First-principles data

compound, system, method, remark, result
hydrogenated amorphous silicon carbonitride (SiCN:H) with 39% H (modelled as Si36N22C28H54), "reaction Si-C + H2O → Si-OH + H-C of one molecule with one Si-C bond, at one 1.9 Å bond picked as typical, with the attacked Si bonded to 1 N and 3 C, and the leaving C to 1 H and 3 Si at angles of 104°, 110° and 121° to the bond, at the transition state", r²SCAN+rVV10, the glass is a bond-switching model, Bader atomic charge Q of the attacked silicon centre 2.88 e; Bader charge on the leaving C atom -1.84 e; Bader charge on the O atom of the molecule -1.38 e; q_Bader(transferred H) 0.31 e
organosilicate glass (SiCOH) with two methyl groups to three Si (modelled as Si27C18O45H54), "reaction Si-CH3 + HF → Si-F + CH4 of one molecule with one Si-CH3 bond, at one 1.83 Å bond picked as typical, with the attacked Si bonded to 3 O and 1 C, and the leaving C to 3 H and 1 Si at angles of 110°, 110° and 113° to the bond, in the product", r²SCAN+rVV10, the glass is a bond-switching model, Bader atomic charge Q of the attacked silicon centre 3.27 e; Bader charge on the F atom of the molecule -0.85 e